Relaxed structures from a DFT study of interstitial Ag in GaAl3P4 (P-43m)

They can include metastable forms and reference structures, such as a clean host or a free molecule. Learned potentials proposed many of the starting structures, and made any amorphous part.

A periodic cell (AgAl18Ga6P24, charge +1), relaxed in r2SCAN:
49
Lattice="-5.4726 -5.4726 5.4726 -5.4726 5.4726 5.4726 -5.4726 0 -10.9453" pbc="T T T"
P -6.842 1.37 -6.89
Al -8.174 -2.714 -5.52
Ga -10.923 -0.015 -5.49
Ga -5.487 -0.011 -5.538
Al -8.19 2.716 -5.49
Ga -10.831 -5.373 -5.404
P -9.511 -4.04 -4.082
P -6.827 -1.359 -4.141
P -9.564 1.361 -4.138
P -12.304 4.081 -4.101
Al -2.832 0.095 -2.876
Al -13.648 -0.007 -2.758
Al -8.202 -0.001 -2.779
Al -10.918 2.71 -2.759
Al -10.948 -2.712 -2.748
P -15.002 -1.389 -1.405
P -4.126 -1.384 -1.417
P -9.572 -1.348 -1.408
P -12.301 1.365 -1.394
P -6.841 1.37 -1.417
P -9.569 4.102 -1.406
Al -8.203 -2.713 -0.062
Ga -5.497 -0.011 -0.06
Ga -10.94 -0.006 -0.028
Al -8.223 2.713 -0.048
P -9.63 -4.047 1.269
P -12.32 -1.36 1.334
P -6.841 -1.37 1.324
P -4.049 1.307 1.268
P -9.575 1.362 1.329
P -6.846 4.086 1.307
Al -5.373 2.631 2.609
Al -10.964 -2.717 2.702
Al -5.471 -2.71 2.699
Al -13.66 -0.008 2.723
Al -8.218 -0.011 2.683
Al -2.725 -0.012 2.713
Al -10.951 2.715 2.677
P -6.842 -4.065 4.059
P -9.578 -1.368 4.061
P -4.094 -1.372 4.071
P -6.835 1.326 4.069
P -12.309 1.373 4.074
Ag -6.837 4.111 4.073
Al -8.203 -2.711 5.429
Ga -10.957 -0.013 5.417
Al -8.298 2.629 5.528
P -6.835 -1.373 6.808
P -9.626 1.305 6.861

A periodic cell (AgAl36Ga12P48, charge -1), relaxed in r2SCAN:
97
Lattice="5.4726 10.9453 5.4726 5.4726 5.4726 -10.9453 -5.4726 10.9453 -5.4726" pbc="T T T"
Al 2.729 10.989 -13.671
Al 2.737 16.439 -13.678
P 4.114 12.337 -12.257
P 1.373 15.046 -12.318
P 4.108 17.793 -12.306
Ga -0.007 16.412 -10.954
Ga 5.455 21.879 -10.952
Ga 5.47 10.944 -10.921
Al 2.732 13.687 -10.916
Ga 5.47 16.433 -10.918
Al 2.734 19.142 -10.942
P 4.104 9.56 -9.572
P 1.361 12.314 -9.57
P -1.379 15.055 -9.578
P 4.105 15.057 -9.563
P 1.361 17.78 -9.577
P 6.84 17.778 -9.558
P 4.106 20.501 -9.579
P 6.784 23.257 -9.58
Al 0.011 8.219 -8.222
Al 5.47 8.179 -8.223
Al 2.737 10.942 -8.22
Al -0.005 13.691 -8.219
Al 5.479 13.676 -8.211
Al 2.737 16.422 -8.205
Al 5.489 19.16 -8.196
Al 2.748 21.878 -8.218
Al 5.452 24.623 -8.209
P 6.856 9.538 -6.88
P -1.375 12.329 -6.861
P 4.105 12.306 -6.857
P 4.091 6.843 -6.844
P 1.364 9.596 -6.843
P 1.374 15.045 -6.848
P 6.846 15.042 -6.844
P 4.109 17.788 -6.846
P 1.371 20.518 -6.848
P 6.868 20.511 -6.831
P 4.153 23.201 -6.836
Al 2.725 8.217 -5.477
Ga 5.481 10.896 -5.529
Ga 0 10.982 -5.475
Al -2.732 13.684 -5.478
Al 2.751 13.679 -5.483
Al 8.226 13.672 -5.486
Ga 0.004 16.418 -5.484
Ga 5.478 16.413 -5.472
Al 8.22 19.134 -5.475
Al 2.743 19.152 -5.478
Ga 5.505 21.854 -5.472
Al 2.798 24.566 -5.484
Al -2.737 8.214 -5.43
Ga -0.921 6.504 -4.444
P 6.857 12.235 -4.19
P 9.631 15.055 -4.163
P -1.351 9.637 -4.091
P 4.111 9.576 -4.122
P -4.099 12.313 -4.122
P 1.391 12.322 -4.104
P -1.36 15.048 -4.112
P 4.119 15.031 -4.112
P 1.369 17.78 -4.123
P 6.848 17.782 -4.103
P 4.113 20.522 -4.118
P 1.428 6.92 -4.031
Al 5.529 13.607 -2.82
Al 2.731 16.407 -2.757
Al 8.271 16.409 -2.805
Al 2.75 21.883 -2.753
Al 2.725 5.476 -2.729
Al 5.47 8.21 -2.744
Al 0.026 8.282 -2.665
Al 2.76 10.949 -2.74
Al 0.005 13.675 -2.74
Al -2.728 16.408 -2.747
Al 0.025 19.15 -2.738
P 7.132 14.785 -1.642
P 4.049 17.848 -1.461
P 1.362 4.105 -1.362
P 4.108 6.843 -1.37
P 4.125 12.322 -1.39
P 1.37 15.041 -1.375
P -1.362 17.782 -1.393
P 1.402 20.516 -1.386
P 1.402 9.629 -1.319
Ag 5.277 15.763 -0.624
Al 2.756 8.214 0.008
Ga 5.485 10.954 -0.006
Al 2.723 13.654 -0.004
Ga 0.041 21.877 -0.044
P 1.385 6.845 1.37
P 4.128 9.577 1.369
P 6.855 12.322 1.366
P 4.031 14.959 1.436
Al 2.749 10.934 2.739
Al 5.477 13.668 2.743
P 4.114 12.302 4.104

A periodic cell (AgAl18Ga6P24, charge +1), relaxed in HSE06:
49
Lattice="-5.4726 -5.4726 5.4726 -5.4726 5.4726 5.4726 -5.4726 0 -10.9453" pbc="T T T"
P -9.561 4.068 -6.85
P -6.853 1.358 -6.842
Al -8.212 -2.735 -5.533
Ga -10.945 -0.008 -5.467
Ga -5.398 0.058 -5.534
Al -8.208 2.721 -5.466
P -9.633 -4.177 -4.157
P -6.766 -1.317 -4.158
P -9.582 1.368 -4.105
P -4.09 1.358 -4.078
P -12.323 4.076 -4.087
Ag -8.179 -2.755 -2.719
Al -11.009 -2.735 -2.739
Al -13.674 -0.016 -2.72
Al -2.724 -0.017 -2.728
Al -8.2 0.063 -2.728
Al -10.942 2.724 -2.734
Al -5.46 2.721 -2.716
P -12.308 1.359 -1.37
P -9.567 4.068 -1.358
P -4.074 -1.368 -1.338
P -9.631 -1.319 -1.298
P -6.822 1.367 -1.344
Ga -5.454 -0.007 0.016
Al -8.189 2.724 0.017
Al -8.186 -2.738 0.084
Ga -10.998 0.056 0.083
P -12.303 -1.405 1.38
P -6.815 -1.364 1.395
P -9.543 1.357 1.391
P -4.088 1.357 1.375
P -6.835 4.07 1.402
Al -5.465 -2.752 2.748
Al -13.67 -0.081 2.749
Al -2.738 -0.014 2.736
Al -5.462 2.697 2.748
Al -8.188 -0.014 2.763
Al -10.857 2.734 2.761
P -6.841 -4.116 4.099
P -9.548 -1.401 4.107
P -4.113 -1.366 4.1
P -6.836 1.358 4.12
P -12.234 1.286 4.188
Ga -5.531 5.381 5.409
Al -8.195 -2.762 5.48
Al -8.202 2.71 5.487
Ga -10.857 -0.096 5.562
P -6.851 -1.367 6.835
P -9.556 1.359 6.873

A periodic cell (AgAl18Ga6P24, net moment 1 μB), relaxed in HSE06:
49
Lattice="-5.4726 -5.4726 5.4726 -5.4726 5.4726 5.4726 -5.4726 0 -10.9453" pbc="T T T"
P -6.848 1.366 -6.857
P -9.559 4.057 -6.853
Al -8.213 -2.733 -5.507
Ga -10.945 -0.013 -5.466
Ga -5.387 0.087 -5.544
Al -8.196 2.718 -5.463
P -9.645 -4.195 -4.169
P -6.757 -1.291 -4.168
P -12.313 -1.368 -4.103
P -9.579 1.372 -4.105
Ag -8.187 -2.753 -2.722
Al -10.978 -2.737 -2.736
Al -13.675 -0.023 -2.72
Al -2.724 -0.024 -2.728
Al -8.198 0.06 -2.728
Al -10.939 2.721 -2.725
Al -5.461 2.719 -2.725
P -12.323 1.372 -1.364
P -9.562 4.076 -1.363
P -4.086 -1.369 -1.342
P -9.636 -1.291 -1.289
P -6.822 1.371 -1.344
Ga -5.455 -0.012 0.017
Al -8.202 2.719 0.015
Al -8.184 -2.736 0.056
Ga -11.009 0.087 0.092
P -9.547 -4.1 1.389
P -12.306 -1.396 1.384
P -6.818 -1.366 1.394
P -9.549 1.365 1.407
P -4.087 1.355 1.372
P -6.839 4.058 1.406
Al -5.464 -2.752 2.748
Al -13.669 -0.056 2.748
Al -2.738 -0.019 2.732
Al -5.462 2.7 2.747
Al -8.188 -0.019 2.766
Al -10.887 2.734 2.759
P -6.841 -4.128 4.095
P -9.539 -1.414 4.109
P -4.111 -1.366 4.102
P -6.834 1.356 4.122
P -12.221 1.273 4.197
Ga -5.541 5.355 5.401
Al -8.183 -2.76 5.485
Al -8.213 2.711 5.484
Ga -10.852 -0.121 5.57
P -9.557 1.346 6.875
P -6.86 4.061 6.859

A periodic cell (AgAl18Ga6P24, charge -1), relaxed in HSE06:
49
Lattice="-5.4726 -5.4726 5.4726 -5.4726 5.4726 5.4726 -5.4726 0 -10.9453" pbc="T T T"
P -6.873 1.349 -6.848
Al -8.16 -2.812 -5.509
Ga -5.502 0.004 -5.474
Al -8.252 2.724 -5.503
P -9.585 -4.111 -4.149
P -6.865 -1.384 -4.128
P -9.552 1.4 -4.084
P -4.114 1.363 -4.13
Al -10.977 -2.784 -2.764
Al -8.246 -0.02 -2.765
Al -2.756 -0.024 -2.778
Al -5.505 2.707 -2.776
Al -10.941 2.782 -2.712
P -9.588 -1.419 -1.41
P -4.152 -1.357 -1.407
P -12.276 1.297 -1.364
P -6.88 1.353 -1.406
P -9.582 4.143 -1.354
Al -8.217 -2.763 -0.043
Ga -10.937 -0.06 -0.023
Ga -5.523 -0.011 -0.036
Al -8.241 2.718 -0.03
P -12.336 -1.398 1.334
P -6.874 -1.391 1.331
P -9.6 1.341 1.33
P -4.155 1.342 1.333
P -6.87 4.08 1.317
Al -5.481 -2.816 2.619
Al -2.701 0.008 2.64
Al -13.706 -0.015 2.684
Al -8.24 -0.018 2.698
Al -10.961 2.726 2.696
Al -5.495 2.73 2.695
P -3.798 -1.697 3.749
P -6.863 -4.115 4.036
P -9.592 -1.423 4.045
P -12.34 1.35 4.039
P -6.909 1.408 3.995
P -4.133 4.086 4.067
Ag -5.46 -0.548 4.914
Al -8.243 -2.79 5.439
Ga -10.997 -0.067 5.372
Al -8.261 2.75 5.449
Ga -6.488 1.04 6.484
P -9.657 1.28 6.719
P -6.913 -1.475 6.849
P -6.804 4.145 6.76
Al -8.257 -0.002 8.18
Ga -10.943 0.021 10.873

A periodic cell (AgAl18Ga6P24, charge +3), relaxed in HSE06:
49
Lattice="-5.4726 -5.4726 5.4726 -5.4726 5.4726 5.4726 -5.4726 0 -10.9453" pbc="T T T"
P -6.835 -1.364 -9.551
P -6.834 1.372 -6.848
Al -8.35 -2.581 -5.581
Ga -5.481 0.038 -5.457
Al -8.231 2.69 -5.492
P -9.56 -4.105 -4.117
P -12.314 -1.366 -4.1
P -6.842 -1.329 -4.102
P -9.605 1.371 -4.113
Al -10.965 -2.758 -2.754
Al -8.201 0.046 -2.757
Al -2.691 0.027 -2.738
Al -10.945 2.721 -2.731
Al -5.457 2.69 -2.715
Al -5.333 -2.582 -2.627
P -9.501 -1.428 -1.458
P -12.367 1.392 -1.355
P -6.849 1.366 -1.359
P -4.017 -1.268 -1.282
P -9.649 4.046 -1.284
Ga -10.851 -0.196 -0.088
Al -8.203 -2.759 -0.003
Ga -5.484 0.03 0.03
Al -8.19 2.721 0.008
P -6.849 -1.365 1.346
P -9.555 -4.1 1.374
P -12.325 -1.444 1.377
Ag -12.309 1.387 1.364
P -9.577 1.387 1.392
P -4.104 1.393 1.369
P -6.847 4.111 1.363
Al -5.503 -2.745 2.706
Al -8.216 -0.049 2.745
Al -2.723 0.034 2.715
Al -5.477 2.725 2.724
Al -13.776 -0.173 2.823
P -4.195 -1.27 4.014
P -6.803 -4.086 4.132
P -9.562 -1.403 4.096
P -12.274 1.374 4.075
P -6.877 1.391 4.074
P -4.108 4.072 4.103
Ga -5.469 5.409 5.448
Al -8.201 -2.754 5.481
Ga -10.889 -0.071 5.475
Ga -5.527 0.022 5.468
Al -8.178 2.733 5.496
P -9.576 1.383 6.837
Al -8.247 -0.057 8.206

A periodic cell (AgAl18Ga6P24, charge +2, net moment 1 μB), relaxed in HSE06:
49
Lattice="-5.4726 -5.4726 5.4726 -5.4726 5.4726 5.4726 -5.4726 0 -10.9453" pbc="T T T"
P -6.838 -1.365 -9.556
P -6.841 1.372 -6.847
Al -8.342 -2.601 -5.579
Ga -5.482 0.035 -5.463
Al -8.23 2.706 -5.487
P -9.577 -4.115 -4.117
P -6.841 -1.342 -4.103
P -9.596 1.368 -4.107
Al -10.967 -2.757 -2.757
Al -8.199 0.039 -2.753
Al -2.695 0.029 -2.743
Al -10.953 2.724 -2.739
Al -5.458 2.705 -2.721
Al -5.339 -2.602 -2.63
P -9.503 -1.437 -1.454
P -12.355 1.375 -1.368
P -6.844 1.366 -1.362
P -4.02 -1.282 -1.291
P -9.646 4.038 -1.29
Ga -10.84 -0.167 -0.094
Al -8.197 -2.755 0.003
Ga -5.479 0.03 0.027
Al -8.187 2.722 0.013
P -6.847 -1.367 1.35
P -9.562 -4.103 1.371
P -12.324 -1.427 1.376
Ag -12.309 1.383 1.364
P -9.563 1.372 1.386
P -4.102 1.39 1.371
P -6.843 4.105 1.366
Al -5.503 -2.746 2.71
Al -8.207 -0.034 2.748
Al -2.729 0.03 2.716
Al -5.475 2.731 2.73
Al -13.784 -0.145 2.828
P -4.19 -1.285 4.025
P -6.819 -4.092 4.123
P -9.567 -1.393 4.095
P -12.282 1.362 4.09
P -6.864 1.383 4.083
P -4.106 4.079 4.103
Ga -5.474 5.428 5.449
Al -8.207 -2.744 5.475
Ga -10.9 -0.053 5.478
Ga -5.521 0.025 5.476
Al -8.179 2.731 5.495
P -6.845 -1.371 6.843
P -9.575 1.379 6.839
Al -8.243 -0.043 8.202

A periodic cell (AgAl18Ga6P24, charge +1), relaxed in DD-RSH-CAM:
49
Lattice="-5.4726 -5.4726 5.4726 -5.4726 5.4726 5.4726 -5.4726 0 -10.9453" pbc="T T T"
P -9.558 4.065 -6.854
P -6.857 1.362 -6.846
Al -8.212 -2.734 -5.534
Ga -10.945 -0.008 -5.467
Ga -5.395 0.061 -5.538
Al -8.209 2.721 -5.466
P -9.635 -4.179 -4.158
P -6.764 -1.315 -4.159
P -9.58 1.371 -4.103
P -4.087 1.361 -4.075
P -12.327 4.073 -4.084
Ag -8.179 -2.755 -2.719
Al -11.01 -2.735 -2.739
Al -13.674 -0.016 -2.721
Al -2.723 -0.017 -2.728
Al -8.2 0.063 -2.728
Al -10.942 2.724 -2.734
Al -5.46 2.721 -2.715
P -12.311 1.362 -1.373
P -9.564 4.064 -1.36
P -4.071 -1.37 -1.34
P -9.632 -1.317 -1.297
P -6.824 1.369 -1.346
Ga -5.454 -0.007 0.016
Al -8.189 2.724 0.017
Al -8.186 -2.738 0.085
Ga -11 0.059 0.086
P -12.306 -1.409 1.383
P -6.817 -1.366 1.398
P -9.539 1.36 1.394
P -4.086 1.36 1.378
P -6.838 4.067 1.405
Al -5.465 -2.752 2.748
Al -13.67 -0.082 2.749
Al -2.738 -0.014 2.735
Al -5.462 2.697 2.747
Al -8.188 -0.014 2.763
Al -10.856 2.735 2.762
P -6.844 -4.113 4.095
P -9.545 -1.404 4.104
P -4.111 -1.368 4.096
P -6.838 1.361 4.117
P -12.232 1.284 4.19
Ga -5.534 5.378 5.406
Al -8.195 -2.763 5.48
Al -8.202 2.709 5.488
Ga -10.854 -0.099 5.564
P -6.855 -1.37 6.837
P -9.553 1.362 6.876

A periodic cell (AgAl18Ga6P24, net moment 1 μB), relaxed in DD-RSH-CAM:
49
Lattice="-5.4726 -5.4726 5.4726 -5.4726 5.4726 5.4726 -5.4726 0 -10.9453" pbc="T T T"
P -6.855 1.365 -6.859
P -9.555 4.056 -6.854
Al -8.211 -2.735 -5.512
Ga -10.947 -0.014 -5.467
Ga -5.386 0.089 -5.545
Al -8.196 2.716 -5.462
P -9.644 -4.193 -4.168
P -6.758 -1.292 -4.166
P -9.579 1.373 -4.105
P -12.333 4.06 -4.082
Ag -8.187 -2.753 -2.722
Al -10.984 -2.739 -2.735
Al -13.679 -0.023 -2.724
Al -2.721 -0.024 -2.724
Al -8.198 0.067 -2.728
Al -10.938 2.719 -2.725
Al -5.463 2.718 -2.724
P -12.325 1.371 -1.372
P -9.56 4.072 -1.364
P -4.082 -1.371 -1.344
P -9.634 -1.293 -1.29
P -6.822 1.372 -1.344
Ga -5.453 -0.013 0.019
Al -8.201 2.717 0.014
Al -8.187 -2.738 0.061
Ga -11.009 0.09 0.093
P -9.546 -4.103 1.397
P -12.307 -1.4 1.384
P -6.821 -1.369 1.396
P -9.542 1.364 1.409
P -4.086 1.36 1.375
P -6.843 4.057 1.407
Al -5.464 -2.749 2.748
Al -13.669 -0.06 2.748
Al -2.74 -0.02 2.729
Al -5.462 2.704 2.747
Al -8.185 -0.02 2.768
Al -10.881 2.733 2.758
P -6.843 -4.121 4.095
P -9.538 -1.415 4.105
P -4.108 -1.369 4.1
P -6.836 1.361 4.119
P -12.222 1.275 4.196
Ga -5.543 5.354 5.399
Al -8.186 -2.757 5.484
Al -8.21 2.715 5.484
Ga -10.85 -0.122 5.572
P -6.845 -1.371 6.845
P -9.555 1.354 6.875

A periodic cell (AgAl18Ga6P24, charge -1), relaxed in DD-RSH-CAM with forces of up to 0.10 eV/Å left:
49
Lattice="-5.4726 -5.4726 5.4726 -5.4726 5.4726 5.4726 -5.4726 0 -10.9453" pbc="T T T"
P -6.875 1.352 -6.851
Al -8.16 -2.814 -5.509
Ga -5.502 0.006 -5.473
Al -8.253 2.721 -5.501
P -9.582 -4.109 -4.146
P -6.869 -1.386 -4.127
P -9.553 1.399 -4.083
Al -10.978 -2.784 -2.765
Al -8.246 -0.02 -2.766
Al -2.755 -0.022 -2.78
Al -5.505 2.708 -2.776
Al -10.936 2.784 -2.709
P -9.585 -1.422 -1.413
P -4.154 -1.354 -1.413
P -12.279 1.3 -1.371
P -6.883 1.357 -1.41
P -9.577 4.144 -1.353
Al -8.216 -2.761 -0.043
Ga -10.937 -0.061 -0.024
Ga -5.526 -0.008 -0.035
Al -8.239 2.72 -0.029
P -9.584 -4.105 1.345
P -12.34 -1.4 1.336
P -6.876 -1.393 1.336
P -9.599 1.345 1.332
P -4.154 1.344 1.337
P -6.871 4.077 1.322
Al -5.479 -2.819 2.616
Al -2.699 0.009 2.639
Al -13.704 -0.013 2.685
Al -8.242 -0.016 2.698
Al -10.962 2.728 2.695
Al -5.496 2.728 2.697
P -3.786 -1.707 3.738
P -6.866 -4.111 4.033
P -9.587 -1.426 4.043
P -12.341 1.354 4.038
P -6.915 1.412 3.997
P -4.135 4.081 4.07
Ag -5.451 -0.554 4.907
Al -8.242 -2.791 5.442
Ga -10.995 -0.068 5.372
Al -8.267 2.755 5.446
Ga -6.487 1.037 6.481
P -9.649 1.281 6.72
P -6.806 4.136 6.763
P -6.918 -1.475 6.855
Al -8.263 -0.005 8.186
Ga -10.946 0.022 10.875

A periodic cell (AgAl18Ga6P24, charge +3), relaxed in DD-RSH-CAM:
49
Lattice="-5.4726 -5.4726 5.4726 -5.4726 5.4726 5.4726 -5.4726 0 -10.9453" pbc="T T T"
P -6.84 -1.366 -9.549
P -6.838 1.375 -6.85
Al -8.348 -2.586 -5.581
Ga -5.481 0.037 -5.457
Al -8.228 2.693 -5.491
P -9.565 -4.101 -4.113
P -6.844 -1.332 -4.099
P -9.6 1.375 -4.112
Al -10.968 -2.759 -2.754
Al -8.2 0.043 -2.759
Al -2.692 0.025 -2.739
Al -10.945 2.72 -2.734
Al -5.46 2.693 -2.717
Al -5.336 -2.588 -2.625
P -9.495 -1.434 -1.462
P -12.369 1.396 -1.366
P -6.851 1.369 -1.363
P -4.015 -1.271 -1.284
P -9.646 4.042 -1.287
Ga -10.849 -0.192 -0.094
Al -8.202 -2.759 0.001
Ga -5.485 0.029 0.029
Al -8.188 2.72 0.008
P -9.554 -4.096 1.379
P -12.327 -1.44 1.378
P -6.85 -1.367 1.351
Ag -12.309 1.387 1.364
P -9.57 1.391 1.394
P -4.101 1.397 1.371
P -6.849 4.107 1.368
Al -5.502 -2.745 2.707
Al -8.216 -0.049 2.743
Al -2.723 0.033 2.715
Al -5.476 2.724 2.726
Al -13.775 -0.168 2.825
P -4.192 -1.273 4.013
P -6.806 -4.083 4.127
P -9.561 -1.403 4.094
P -12.279 1.377 4.084
P -6.88 1.394 4.072
P -4.105 4.072 4.1
Ga -5.471 5.409 5.448
Al -8.202 -2.754 5.478
Ga -10.891 -0.071 5.479
Ga -5.527 0.02 5.468
Al -8.179 2.732 5.497
P -6.845 -1.37 6.845
P -9.572 1.386 6.842
Al -8.243 -0.057 8.204

A periodic cell (AgAl18Ga6P24, charge +2, net moment 1 μB), relaxed in DD-RSH-CAM:
49
Lattice="-5.4726 -5.4726 5.4726 -5.4726 5.4726 5.4726 -5.4726 0 -10.9453" pbc="T T T"
P -6.842 -1.367 -9.554
P -6.844 1.375 -6.85
Al -8.341 -2.604 -5.579
Ga -5.482 0.035 -5.463
Al -8.227 2.707 -5.486
P -9.579 -4.112 -4.114
P -6.843 -1.343 -4.101
P -9.592 1.372 -4.107
Al -10.969 -2.757 -2.757
Al -8.198 0.038 -2.754
Al -2.695 0.028 -2.743
Al -10.953 2.722 -2.741
Al -5.46 2.707 -2.722
Al -5.342 -2.605 -2.628
P -9.497 -1.443 -1.459
P -12.357 1.379 -1.377
P -6.846 1.369 -1.366
P -4.017 -1.285 -1.293
P -9.644 4.034 -1.292
Ga -10.838 -0.166 -0.099
Al -8.196 -2.756 0.006
Ga -5.48 0.029 0.027
Al -8.187 2.721 0.013
P -9.56 -4.099 1.375
P -12.326 -1.425 1.378
P -6.849 -1.368 1.354
Ag -12.309 1.382 1.364
P -9.559 1.376 1.389
P -4.099 1.392 1.373
P -6.846 4.101 1.371
Al -5.502 -2.746 2.709
Al -8.208 -0.033 2.747
Al -2.729 0.03 2.716
Al -5.473 2.73 2.731
Al -13.784 -0.143 2.831
P -4.187 -1.287 4.022
P -6.822 -4.088 4.119
P -9.565 -1.394 4.093
P -12.286 1.365 4.097
P -6.867 1.386 4.08
P -4.102 4.078 4.1
Ga -5.476 5.427 5.449
Al -8.208 -2.745 5.473
Ga -10.902 -0.054 5.481
Ga -5.521 0.025 5.476
Al -8.179 2.73 5.496
P -6.848 -1.376 6.843
P -9.571 1.382 6.843
Al -8.239 -0.044 8.201
